DFT results

At the B3LYP-D4/C-PCM with 12 explicit outer waters level, [WOF₂(OH)(H₂O)₂] dissolved in water (spin-1/2 octahedral complex) shows a mean bond length from W to F of 1.967 Å, a mean bond length from W to oxo of 1.734 Å, a mean bond length from W to hydroxide of 1.960 Å, a mean bond length from W to water of 2.194 Å, a number of hydrogen bonds donated to the outer waters of 5 and a number of hydrogen bonds accepted from the outer waters of 4. According to B3LYP-D4/C-PCM with 12 explicit outer waters, [WF₅(H₂O)] dissolved in water (spin-1/2 octahedral complex) (remark: a species often fell apart among outer waters) has a mean bond length from W to F of 1.913 Å, a mean bond length from W to water of 1.973 Å, a number of hydrogen bonds donated to the outer waters of 2 and a number of hydrogen bonds accepted from the outer waters of 3.